* C$_6$HfSi$_2$Ti$_3$ [No. 156], biaxial ε$_∥$ = -1.5%, (0001) plane: r2SCAN meta-GGA theoretical lowest direct band-gap energy E$_{dir}$ 1.006 eV
* As$_2$Ba$_2$Sr [No. 164], biaxial ε$_∥$ = -0.75%, (0001) plane: r2SCAN meta-GGA volume per atom 36.4 Å³ per atom